DFT results

| compound | theory | remark | result |
|---|---|---|---|
| splitting of Al(CH3)F* into AlF* and CH3* on the Al3Ta(110) surface with aluminum as the outermost layer | harmonic transition-state theory on optB88-vdW//rev-vdW-DF2 | the same calculation in rev-vdW-DF2 missed its lab check on barriers; the saddle has no imaginary mode on a rigid slab | 200 °C forward rate constant, log10(k/s⁻¹) 3.7; 300 °C forward rate constant, log10(k/s⁻¹) 5.3; 400 °C forward rate constant, log10(k/s⁻¹) 6.5; base-10 logarithm of the per-site reverse rate constant in s⁻¹ at 300 °C and unit coverages 11.4 |
| scission of surface-bound Ti(NH2)Br2 into surface-bound TiBr2 and NH2 on the N/Ti termination of TiN(100) | RPBE//rev-vdW-DF2 | - | activation barrier relative to the adsorbed reactant 1.34 eV |